crystal; symmetry; method; remark; result
monoclinic Sc2AuZn2; Cm; r2SCAN; -; "imaginary part of the interband dielectric function at 0.5 eV 81; imaginary part of the interband dielectric function at 0.75 eV 69; imaginary part of the interband dielectric function at 1 eV 51; imaginary part of the interband dielectric function at 1.25 eV 32; imaginary part of the interband dielectric function at 1.5 eV 24; imaginary part of the interband dielectric function at 2 eV 14"
monoclinic Ag5PdTe6; C2/m; r2SCAN+rVV10; -; "NN Pd–Te separation 2.70 Å; NN Ag–Te separation 2.81 Å"
monoclinic DyFeGe2O7; C2/m; r2SCAN+U; "4f levels left out; 4f moments left out"; "∂Eg/∂p -4.9 meV/GPa; theoretical bandgap volume deformation potential αV 0.51 eV; theoretical volume deformation potential of the minimum direct band gap 0.31 eV; slope of ln(magnetic moment) vs. ln(volume) 0.04; bulk modulus 105 GPa"
orthorhombic La2CuMnSe5; Cmc2_1; r2SCAN; -; "mean La Bader volume 21.4 Å³; mean Cu Bader volume 13.7 Å³; mean Mn Bader volume 12.2 Å³; mean Se Bader volume 28.9 Å³"
AgBi5S8; F-43m; r2SCAN+rVV10; -; "average Bader charge of Ag 0.49 e; average Bader charge of Bi 1.38 e; average Bader charge of S -0.92 e"
trigonal Nb3V4W2; P-3m1; r2SCAN; -; "electric field gradient Vzz at W 3.24 ×10²¹ V/m²; EFG asymmetry parameter η at the W site 0.10"
orthorhombic Ba2MgIr2Ga; Ibam; r2SCAN; -; density of states at the Fermi level with spin-orbit coupling 0.41 per eV per atom
monoclinic K3Co2O4; C2/c; r2SCAN+U; -; theoretical band gap Eg 1.59 eV
tetragonal Sc3NbCo4; I4/mmm; r2SCAN; -; "absolute value of the nuclear quadrupole coupling constant of cobalt 2.88 MHz; highest-frequency Co NQR line 0.571 MHz"
L21 YAu2In; -; r2SCAN; -; DOS at EF 0.39 per eV per atom
BaFe2(PO4)2; P3121; r2SCAN+U; -; "electron effective mass in the ab plane 0.77 m₀; me* along c 2.5 m₀"
rhombohedral Cs3Sc3SnS8; R-3m; r2SCAN+SOC; -; r²SCAN energy gap with spin-orbit interaction 0.82 eV